First-principles data

Crystal	System	Method	Remark	Binding energy (positive if bound) relative to 2 separate atoms of interstitial H 9.1 Å into the In0.5Ga0.5As (Fermi level at the VBM of In0.5Ga0.5As) [eV]	Binding energy (positive if bound) relative to 2 separate atoms of interstitial H 9.1 Å into the In0.5Ga0.5As (Fermi level at mid-gap of In0.5Ga0.5As) [eV]	Binding energy (positive if bound) relative to 2 separate atoms of interstitial H 9.1 Å into the In0.5Ga0.5As (Fermi level at the CBM of In0.5Ga0.5As) [eV]
regular As-As bond with added 2 H near the interface of Al₂O₃ on As-terminated In₀.₅Ga₀.₅As(001)	1.2 Å deep in In₀.₅Ga₀.₅As, measured from interface 2, its As-terminated (001) bottom face adjoining Al₂O₃	HSE06	one site in one model; a lower state of another sort isn't counted; not checked against measurements	1.70	2.22	2.74